r2SCAN gives InGaZnO4 (R3m) with Sn on 4% of the Zn sites (4.9×10²⁰ cm⁻³) (crystal with Ga and Zn in separate layers, periodic array of neutral dopants, at the undoped r2SCAN lattice, no spin-orbit coupling) (remark: not checked against measurements) a dopant scattering potential for electrons (rms matrix element times cell volume, between states 0.50 Å⁻¹ apart and 0.80 eV from the band edge) of 220 eV Å³.
CCSD(T)//ωB97X-D3(BJ) gives the gas-phase dissociation ZnCl2(NHMe2) → ZnCl(NHMe2) + Cl (remark: not checked against measurements) a bond dissociation energy at 0 K of 4.73 eV.
r²SCAN+rVV10 gives Cl/4H-SiC(11-20) at 18.6 Cl per nm², starting from the bare surface (1.07 nm² cell) (remark: a rebuilt layer, which a real surface needn't reach; this method missed its lab check on level shifts) a highest occupied level of the slab's upper half (relative to vacuum) of -5.13 eV and a lowest unoccupied level of the slab's upper half (relative to vacuum) of -4.12 eV.
RPBE ΔSCF on r²SCAN+rVV10 geometries predicts that a Si atom (in ClSi; bonded to Cl, and to 4 Ta of the surface) of reacted SiHCl3 (split into ClSi (on Ta), H (on Ta) and 2 × Cl (on Ta)) on bare Ta(110) (coverage 0.81 per nm²) (remark: not checked against measurements; other products may be lower) has a core-level Si 2p3/2 binding-energy shift (relative to Si bonded to H and 3 Cl in gaseous SiHCl3, after adding the adsorbate-free surface's work function) of -5.68 eV.
RPBE gives Pb segregated at the Σ5 (210)[001] symmetric tilt grain boundary in bcc Mo (one solute atom per 0.89 nm²) (remark: the same calculation in r2SCAN missed its lab check) a segregation energy from a substitutional site in bulk Mo (negative if bound) (most stable site) of -1.42 eV.
r²SCAN with half a core hole predicts that an O atom (neighbours Ga at 1.80 Å (which has 4 O), Ga at 2.04 Å (5 O), In at 2.14 Å (6 O)) in amorphous mixed oxide of indium, gallium and zinc in the atomic proportions 1:4:1 (defect-free, quenched sample 1, 1 eV broadening, energy scale calibrated to ZnO's measured peak) (remark: not checked against measurements; a learned potential made the glass) has a peak cross-section of the O K-edge absorption (1st of 4 peaks) of 1.12 Mb, a peak cross-section of the O K-edge absorption (2nd of 4 peaks) of 0.91 Mb, a peak cross-section of the O K-edge absorption (3rd of 4 peaks) of 0.79 Mb and a peak cross-section of the O K-edge absorption (4th of 4 peaks) of 0.52 Mb.
LDA gives wurtzite AlN with Mg on 25% of the cation sites and Zr on 25% of the cation sites, with the dopants confined to every second basal plane (stress-free, Al24Mg12Zr12N48 cell, single domain) (remark: the same calculation in r2SCAN+rVV10 missed its lab check) a piezoelectric constant d33 of 26.8 pm/V, a piezoelectric constant d31 of -9.9 pm/V, a piezoelectric constant d15 of -6.2 pm/V and a piezoelectric constant d33,f of a clamped film (along c) of 13.28 pm/V.
r²SCAN on r²SCAN+rVV10 geometries predicts that a surface Hf atom (bonded to 6 O, and to F of the adsorbate; 1.4 Å below the adsorbate-free surface's top heavy atom; one of 2 alike) beside intact adsorbed SiF4 on clean m-HfO2(-111) (coverage 0.76 per nm²) (remark: at best metastable, as a reacted form is lower) has a Bader charge of Hf (ground state) of 2.65 e, a Bader charge of Hf (with the core hole, counting its charge) of 2.80 e and a range of the initial-state Hf 4f7/2 shifts over the like atoms (highest less lowest) of 0.11 eV.